HfTiNbSn, film, in (110) orientation,, with a thickness of about 12 Å / rev-vdW-DF2 / work function 4.66 eV
InGaAl2N4 in C2/m, no. 12, (010)-oriented surface, 7.5 Å slab / GGA-PBEsol / surface energy 2.31 J/m²
Al5GaTe6 in Cm, no. 8 / rVV10 (remark: doubtful: it relaxed to a cell whose proportions differ from the given one's by over 8%) / formation energy -0.38 eV per atom
Ti2MoAlC2 in P6_3mc, no. 186, neutral aluminum vacancy defect, supercell size: 48 atoms / r2SCAN+SOC / density of states within about 0.4 eV of the Fermi level 0.411 states/eV per atom